Calculated properties

Crystal & Symmetry & Case & Method & Remark & Formation energy from the elements [eV atom⁻¹] \\
\hline
ordered Mg$_{0.5}$Cd$_{0.5}$Te & P$\bar{4}$m2 & - & BLYP & doubtful: it includes the strain energy of another functional's geometry & -0.78 \\
CaNSr & P2/c & 2/2 SL & optB88-vdW & - & -0.83 \\
AsI$_2$S$_2$Sb & P2$_1$/m & 4/4 SL & PET-OMat-S+D3(BJ) (machine-learned potential) & - & -0.45 \\
MoSeTe & - & two-dimensional structure & LDA & - & -0.41 \\
ordered LiAg$_2$Sn$_{0.5}$Ge$_{0.5}$ & P4/mmm & 1/1 SL & LAK & doubtful: it includes the strain energy of another functional's geometry & -0.02 \\
Al2SeS & - & sheet & revPBE+D3(BJ) & doubtful: it includes the strain energy of another functional's geometry & -0.68 \\
Al$_2$As$_2$InP & Imm2 & - & PBE+D3 & doubtful: it includes the strain energy of another functional's geometry & -0.44 \\
ordered Y$_2$Al$_{0.5}$Ga$_{0.5}$N$_3$ & P$\bar{3}$m1 & 2/2 SL & GGA-PBEsol & doubtful: it includes the strain energy of another functional's geometry & -1.38 \\
BiNi$_2$Sn & P$\bar{6}$m2 & 3/3 SL & GGA-PBEsol & - & -0.17 \\
BGaP$_2$ & P3m1 & - & PET-OMAD-S (machine-learned potential) & - & -0.16 \\
Mn3Fe3SnGe & P3m1 & 2 + 2 superlattice & LDA & doubtful: it includes the strain energy of another functional's geometry & 0.09 \\
Bi$_2$GdLaPt$_2$ & P$\bar{4}$m2 & 1/1 SL & r²SCAN & doubtful: it includes the strain energy of another functional's geometry & -1.14 \\